At the HSE06 level, a defect pair of an oxygen substitutional on nitrogen and a zirconium substitutional on aluminum in wurtzite AlN (charge -1, spin 1/2, about Cs symmetry, nucleus: N with 3 Al at 1.85 to 1.88 Å and 1 Zr at 2.12 Å, 2.12 Å from the atom with the most spin, mean of 2 alike) shows a ¹⁴N isotropic hyperfine coupling constant of -0.28 MHz, a nitrogen-14 anisotropic hyperfine parameter (A∥ − a)/2 of 1.45 MHz, a CQ(¹⁴N) of -0.83 MHz, a quadrupolar asymmetry parameter ηQ of 0.48, a local spin population from Voronoi analysis of 0.042 electrons and a local p-channel spin population (PAW-sphere projection) of 0.009 electrons.